First-principles data

2×1-reconstructed Si0.5Ge0.5(100) with one H on each dimer atom, modified by adding O at 1.6 per nm², recoil ejection of SiH from the surface, SiH pushed outward along the surface normal as a whole, 2 Si-Ge and 1 Si-O bonds to the substrate, Si 1.36 Å under the highest atom, 1.22 nm² surface cell, 0 K by r2SCAN molecular dynamics (remark: not checked against measurements) -> estimated residual outward kinetic energy of SiH after escape, for a recoil energy of 11.69 eV 0.67 eV